Computed values

Compound  Space group  System  Theory  Remark  Result
ZrO2:Ti (6.25 cat%) in the monoclinic P21/c phase  -  ε_xx = ε_yy = -2% referred to the polar phase's (001) plane, this phase's own lowest-energy orientation, one SQS realization, Zr30Ti2O64  LDA  not checked against measurements  energy above the polar Pca2_1 film -33.7 meV per formula unit
Cl-terminated Ge(110)  -  reaction GeH4(g) + Cl* → GeH3* + HCl(g) (exchange with a surface group; the two bonds swap partners) at a surface Ge atom, A = 1.36 nm² per surface cell  ωB97M-V//r2SCAN+rVV10  not checked against measurements; a state may be no true minimum; includes the strain of a crowded layer  reaction energy to the adsorbed product state, referenced to the separated reactants, before desorption 2.05 eV
AlN (aluminium nitride)  P6_3mc, No. 186  nitrogen vacancy at the (10-10) IDB* inversion domain boundary, defect charge of +1  PBEsol on r2SCAN geometries  not checked against measurements  ΔE_seg (site adjacent to the fault plane, nearest position, negative = segregation favored) -0.199 eV
one K atom on a free-standing octahedral (1T) TiS2 monolayer missing one S atom from the upper face and a nearest S atom from the lower face  -  where the adatom comes to rest  r2SCAN+rVV10  the spin state depends on the k-mesh  site-projected moment of K (Hirshfeld scheme) 0.01 Bohr magnetons; total spin moment M_tot 4.99 Bohr magnetons
a single Mo adatom on Co(0001)  -  -  r2SCAN+rVV10  this method missed its lab check on metal adatoms; functionals disagree on its spin  E_ad, free-atom reference (negative for exothermic adsorption) -3.387 eV
α-cristobalite SiO2(101) with 4.9 × 10¹⁴ F atoms per cm²  -  reaction Si* + F* + HCl(g) → SiCl* + HF(g) at a top Si atom (originally bonded to 3 O and 1 F), surface area of 1.63 nm² per cell  rev-vdW-DF2//r2SCAN+rVV10  not checked against measurements  ligand uptake energy (negative = exothermic) 0.48 eV
SiFCH3* → SiCH3* + F* on Ir(111)  -  -  harmonic transition-state theory on optB88-vdW//rev-vdW-DF2  the same calculation in rev-vdW-DF2 missed its lab check on barriers  log10 of the forward rate constant in s⁻¹ at 200 °C 1.2; log10 of the forward rate constant in s⁻¹ at 300 °C 3.3; log10 of the forward rate constant in s⁻¹ at 400 °C 4.7; log10 of the reverse rate constant in s⁻¹ at 300 °C, per site at unit coverages 12.8
aqueous [Ru(CH2N5)(H2O)5]⁺  -  octahedral, singlet, ligand bound by 1 ring N; ligand, in any protonation state: 5-aminotetrazolate  ωB97M-V/SMD//B3LYP-D4 with no outer waters  -  HOMO energy -7.837 eV; LUMO level (possibly a diffuse orbital) 0.496 eV; continuum solvation energy -356.9 kJ/mol; dipole moment in the center-of-mass frame 10.75 D
hexagonal lanthanum sesquioxide  P-3m1, No. 164  gadolinium atom occupying a lanthanum lattice site, atoms exchanged with reservoirs of the pure elements  r2SCAN with HSE06 band edges  the guest's 4f shell is frozen; not checked against measurements  formation energy for E_F in the middle of the band gap 0.01 eV; q minimizing the formation energy E_f(q) at E_F = E_g/2 above the VBM 0.00 e
hexagonal germanium(IV) oxide  -  oxygen divacancy, lowest-energy configuration for each charge state  HSE  not checked against measurements  relaxation volume of the defect with charge 0 -18.9 Å3; dE_f/dε for biaxial strain in the (001) plane, tension positive, q = 0 47 meV/%; dE_f/dε for uniaxial stress ∥ [100] (ε > 0 in tension, q = 0, min. over orientations) 0 meV/%; maximum ∂E_form/∂ε over orientations, uniaxial tension along [100] with lateral relaxation, charge state 0 28 meV/%
zinc-blende GeSi  F-43m  interstitial Ni, ordered model, neutral  HSE06 (partly with r2SCAN force constants) + T-matrix  not checked against measurements; the real, disordered material conducts heat much less well; rough, as an atom is too loosely held to be harmonic  resonance frequency for phonon scattering 1.6 THz
the reaction SiHCl3* → SiCl3* + H* on Co/Si-terminated CoSi(100)  -  -  harmonic transition-state theory on RPBE//rev-vdW-DF2  it probably has a faster way to split; an earlier saddle may be higher; further bonds break past the saddle  log10 of the reverse rate constant in s⁻¹ at 300 °C, per site at unit coverages 6.8; log10 of the reactive sticking coefficient at 300 °C -4.3
Ca2MgPt2  Immm  r2SCAN structure, axes a < b < c  HSE  -  (ρ₀λ)_a, constant mean free path 13.3 ×10⁻¹⁶ Ω m²; resistivity–mean free path product for transport along b, constant-λ approximation 13.4 ×10⁻¹⁶ Ω m²; c-axis ρ₀λ figure of merit in the constant-mean-free-path approximation 19.1 ×10⁻¹⁶ Ω m²; product of bulk resistivity and electron mean free path ρ_0λ (constant λ, conductivity averaged over directions) 14.8 ×10⁻¹⁶ Ω m²
gas-phase reaction AsCl2(NMe2) → AsCl2 + NMe2  -  -  PBE0-D3(BJ)  -  As-N internuclear distance to the outgoing ligand in the undissociated reactant 1.806 angstrom; total Wiberg-Mayer bond order to the leaving ligand 0.99; k_rel (relaxed force constant) of the bond undergoing dissociation 320 N/m; q_Bader(leaving ligand) in the reactant -0.40 e; electronic dissociation energy with fragments kept at their geometries in the reactant 260 kJ/mol
atomic Al on the Al-terminated Al3Ta(110) surface  -  in-plane cell area 1.4 nm²  r2SCAN+rVV10//rev-vdW-DF2  not checked against measurements  integral formation energy per adsorbate at 0.7 nm⁻², Al(s) reference 0.34 eV; integral formation energy per adsorbate at 17.2 nm⁻², Al(s) reference -0.01 eV
bare Ru(0001)  -  dichlorobis(cyclopentadienyl)hafnium adsorbed on a full inhibitor layer of acetic acid (bound by AcOH → C2H3O2* + ½ H2; 7.6 per nm²), less one molecule per cell,, 1.57 nm² cell, gas at 10 Pa  transition-state theory on optB88-vdW//r2SCAN+rVV10  not checked against measurements; with estimated vibrations  log10 of the equilibrium fractional coverage by the intact molecule at 250 °C, ignoring reactions -8.5
amorphous SiO2 with an amorphous Al2O3 overlayer  -  Al atom (bonded to 6 O at 1.85 to 2.13 Å; 1.3 Å into the amorphous Al2O3 from the interface) in a stack  r2SCAN ΔSCF on HSE06 geometries  atoms' shifts narrowly missed their lab check; one small model of the interface; the frozen core made Al's shifts 12% off in test molecules  aluminum 2p binding energy minus its average over the interior of the amorphous Al2O3 layer 0.48 eV
Bi adatom on a freestanding GaS monolayer  -  -  dielectric-dependent range-separated hybrid r2SCAN  such values missed their lab check  (+1/0) charge transition level above the VBM 1.78 eV; (+1/0) charge transition level below the CBM 2.51 eV; Fermi-level position of the +1/0 charge-state transition, with the vacuum level as zero -5.55 eV; (0/−1) charge transition level above the VBM 3.81 eV; (0/−1) charge transition level below the CBM 0.48 eV; Fermi-level position of the 0/-1 charge-state transition, with the vacuum level as zero -3.53 eV
Ga2O3 with an amorphous structure  -  Ga atom (bonded to 4 O; 3.36 Å from the defect) at an O vacancy holding one H (charge +1; as H on metal; the missing O was bonded to 4 Ga; nearest metals Ga at 1.8 Å, Ga at 2.1 Å, Ga at 2.2 Å, Ga at 2.3 Å and Ga at 3.4 Å)  r²SCAN  not checked against measurements; a learned potential made the glass; without the cell's charged background, about 0.2 eV higher per unit of positive charge; with the core hole its sign may differ  Ga 1s BE shift (initial state only) vs. mean Ga BE of the defect-free film 0.26 eV; Ga 1s binding energy shift in the initial-state approximation, relative to the same atom without the defect 0.19 eV
gaseous RuI(CO)3  -  name: tricarbonyliodoruthenium  PBE0-D3(BJ)//ωB97X-D3(BJ)  not checked against measurements; probably a little low, as the bonds to iodine come out too short  EA_v 2.52 eV; vertical photodetachment energy of the anion 3.53 eV
an adlayer of HCOO on Mo(111)  -  1.2 nm² cell  RPBE//rev-vdW-DF2  lies above a mixture of thinner and denser layers in rev-vdW-DF2  adlayer formation energy per adsorbate at 10.0 nm⁻², from H2O(g), CH4(g) and H2(g) 1.91 eV
2H-tungsten(IV) selenide  -  arsenic atom occupying a tungsten lattice site  r2SCAN+rVV10  -  number of singly occupied orbitals in the 0 charge state 1; number of singly occupied orbitals in the -1 charge state 0.0; As local moment for q = 0 (PAW sphere) 0.01 Bohr magnetons
reaction RhCl3* + H* → RhCl2* + HCl* on the Al/Rh-terminated RhAl(110) surface  -  -  harmonic transition-state theory on rev-vdW-DF2  this method missed its lab check on barriers; only an estimate, as no saddle converged  log₁₀(k_1/s⁻¹), forward step, per site with θ = 1 for each adsorbed reactant, T = 200 °C 5.7; log₁₀(k_1/s⁻¹), forward step, per site with θ = 1 for each adsorbed reactant, T = 300 °C 7.0; log₁₀(k_1/s⁻¹), forward step, per site with θ = 1 for each adsorbed reactant, T = 400 °C 8.0; log10 of the reverse rate constant in s⁻¹ at 300 °C, per site at unit coverages 11.0
amorphous oxide with a metal composition of In:Ga:Zn = 2:1:1  -  In atom (neighbours O at 2.07, 2.07, 2.07 and 2.12 Å; nearest metal Ga at 3.06 Å; 2.43 Å from the defect) at an O vacancy (charge +1; the missing O was bonded to 3 In and 1 Zn; nearest metals Zn at 1.9 Å, In at 2.0 Å, In at 2.4 Å, In at 2.7 Å and Zn at 3.5 Å)  HSE06 on r2SCAN geometries  a learned potential made the glass; this form is never the stable one in HSE06  s-orbital spin population in the atom's PAW sphere 0.004 electrons; atomic p spin population (PAW sphere) 0.008 electrons; d component of the site-projected spin magnetisation (PAW sphere) 0.008 electrons